First-principles data

| compound | space group | system | theory | remark | result |
|---|---|---|---|---|---|
| Ru2W3C2N3 | P-6m2 | - | r2SCAN+SOC | - | N(E) within ~0.2 eV of EF 0.518 states/eV per atom; largest atomic spin magnetic moment 0.829 Bohr magnetons; largest magnitude of the atomic orbital moment μL 0.007 Bohr magnetons |
| Ti3Mg2 | R-3m | -1.6% biaxial strain in the (0001) plane | LDA+SOC | - | N(E) within ~0.2 eV of EF 1.530 states/eV per atom; largest atomic spin magnetic moment 0.623 Bohr magnetons; largest magnitude of the atomic orbital moment μL 0.012 Bohr magnetons |
| ZrZnCu₄ | F-43m, no. 216 | - | r2SCAN+rVV10 | - | N(E) within ~0.2 eV of EF 0.238 states/eV per atom |
| L12 NbRh₃ | - | biaxial ε∥ = -3%, (110) plane | HSE06 | - | N(E) within ~0.2 eV of EF 0.357 states/eV per atom; mean magnitude of the group velocity on the Fermi surface 7.056 10⁵ m/s; strain energy Es 51.56 meV/atom; average of the two in-plane principal stresses (tension taken as positive) -19.78 GPa |
| GaGe₂Sb | I-42d, no. 122 | at p = 3 GPa | PBEsol | - | N(E) within ~0.2 eV of EF 0.028 states/eV per atom |
| CaRh₃SiGe | P-6m2, no. 187 | - | MS-PBEl | doubtful | N(E) within ~0.2 eV of EF 0.289 states/eV per atom |
| Pd₂CdZn₆ | P-62m, no. 189 | - | vdW-DF3-opt2 | - | N(E) within ~0.2 eV of EF 0.322 states/eV per atom |
| ordered Hf₀.₂₅Zr₀.₇₅Zn | Im-3m, no. 229 | - | LDA | - | N(E) within ~0.2 eV of EF 0.262 states/eV per atom |
| RuPdAs | F-43m, no. 216 | - | HSE06 | - | N(E) within ~0.2 eV of EF 0.347 states/eV per atom; mean magnitude of the group velocity on the Fermi surface 8.179 10⁵ m/s; G_VRH 77.30 GPa; Young's modulus (Voigt–Reuss–Hill average) 206.0 GPa; c11 364.2 GPa; c12 125.1 GPa |
| Sr₂RuRhSi₂ | P-4m2, no. 115 | - | mBEEF | - | N(E) within ~0.2 eV of EF 0.544 states/eV per atom |
| MoCo2 | Immm | - | PBEsol | - | N(E) within ~0.2 eV of EF 1.289 states/eV per atom; mean magnitude of the group velocity on the Fermi surface 2.787 10⁵ m/s; spin polarisation of the electronic states near the Fermi level -31.88 %; G_VRH 119.9 GPa; Young's modulus (Voigt–Reuss–Hill average) 313.4 GPa; largest atomic spin magnetic moment 0.539 Bohr magnetons |
| VAu₄ | I4/mmm, no. 139 | biaxial ε∥ = -3%, (001) plane | LDA | - | N(E) within ~0.2 eV of EF 0.554 states/eV per atom; average of the two in-plane principal stresses (tension taken as positive) -5.194 GPa |
| InGaTe | P3m1, no. 156 | +1% [0001] uniaxial strain | vdW-DF3-opt2 | - | N(E) within ~0.2 eV of EF 0.275 states/eV per atom; mean magnitude of the group velocity on the Fermi surface 7.447 10⁵ m/s |
| ordered Sn₀.₅Ge₀.₅ | Imm2, no. 44 | - | OFR2 | - | N(E) within ~0.2 eV of EF 0.027 states/eV per atom |
| Pd₃Zn | Pmmm, no. 47 | lattice parameters set to Rh₃Zn values | r2SCAN+SOC | doubtful: the average over energy may be far from the value at the Fermi level itself, and can even change the other way | N(E) within ~0.2 eV of EF 0.720 states/eV per atom |
| HgPb₃S₂Se₂ | Pmm2, no. 25 | - | SCAN | - | N(E) within ~0.2 eV of EF 0.067 states/eV per atom |
| CaRhNiSi₂ | I-4m2, no. 119 | +1.2% [110] uniaxial strain | HSEsol | - | N(E) within ~0.2 eV of EF 0.426 states/eV per atom; strain energy Es 0.853 meV/atom; σ (uniaxial, tension positive) 1.524 GPa |
| Y₃ZnCu₂ | P4/mmm, no. 123 | - | LDA (VWN) | - | N(E) within ~0.2 eV of EF 0.726 states/eV per atom |
| TaSi₂C₃ | P3m1, no. 156 | +2% [0001] uniaxial strain | N12 | - | N(E) within ~0.2 eV of EF 0.436 states/eV per atom; strain energy Es 5.611 meV/atom; σ (uniaxial, tension positive) 7.950 GPa |
| Tl₃RbS₂ | P-4m2, no. 115 | at p = 0.5 GPa | PBEsol | - | N(E) within ~0.2 eV of EF 0.043 states/eV per atom |
| TaMoPtNi | Pmmm | - | PBEsol | - | N(E) within ~0.2 eV of EF 0.756 states/eV per atom; mean magnitude of the group velocity on the Fermi surface 3.813 10⁵ m/s; G_VRH 116.0 GPa; Young's modulus (Voigt–Reuss–Hill average) 303.6 GPa; direction-averaged Drude plasma frequency 5.349 eV; ⟨ρλ⟩ (orientational average) 9.267 10⁻¹⁶ Ω m² |
| D022 VPd₃ | - | +2% biaxial (001) strain at constant perpendicular cell length | HSE06 | doubtful: the cells may be in different spin or electronic states, so their differences needn't come from the stated change | N(E) within ~0.2 eV of EF 0.373 states/eV per atom; spin polarisation of the electronic states near the Fermi level -16.23 %; largest atomic spin magnetic moment 2.325 Bohr magnetons; strain energy Es -79.05 meV/atom; average of the two in-plane principal stresses (tension taken as positive) 1.376 GPa |
| YCuP | P-62m | - | MS-PBEl | - | N(E) within ~0.2 eV of EF 0.792 states/eV per atom |
| TiCr₅ | C2/m, no. 12 | biaxial ε∥ = -2.4%, (010) plane | HSEsol | - | N(E) within ~0.2 eV of EF 0.456 states/eV per atom; strain energy Es 15.60 meV/atom; average of the two in-plane principal stresses (tension taken as positive) -9.258 GPa |
| 1T-NbSe2 | P-3m1 | +1.5% uniaxial strain along [1-100] | r2SCAN+D3(BJ) | - | N(E) within ~0.2 eV of EF 0.616 states/eV per atom; mean magnitude of the group velocity on the Fermi surface 4.431 10⁵ m/s; strain energy Es 1.535 meV/atom; σ (uniaxial, tension positive) 1.763 GPa |
| Y₂PtCu | Amm2, no. 38 | lattice parameters set to La₂PtCu values | r2SCAN+SOC | - | N(E) within ~0.2 eV of EF 0.680 states/eV per atom |
| ordered LaAl₀.₂₅Ga₀.₇₅ | Cm, no. 8 | - | PBEsol | - | N(E) within ~0.2 eV of EF 0.998 states/eV per atom |
| NbTa₂MoB₄ | Amm2, no. 38 | - | MS-PBEl | - | N(E) within ~0.2 eV of EF 0.300 states/eV per atom |
| ZrV3N4 | I4/mmm | - | r2SCAN+SOC | - | N(E) within ~0.2 eV of EF 0.837 states/eV per atom |
| Hf₂TiTe₆ | P-3m1, no. 164 | biaxial ε∥ = +1%, (0001) plane | vdW-DF2 | - | N(E) within ~0.2 eV of EF 0.364 states/eV per atom |
| IrNi₂InB | P4/mmm, no. 123 | - | r2SCAN | - | N(E) within ~0.2 eV of EF 0.496 states/eV per atom |
| Fe₂Pd₃Cu | P4/mmm, no. 123 | lattice parameters set to Fe₂Pd₃Au values | WC | - | N(E) within ~0.2 eV of EF 0.735 states/eV per atom; spin polarisation of the electronic states near the Fermi level -53.44 %; largest atomic spin magnetic moment 3.091 Bohr magnetons |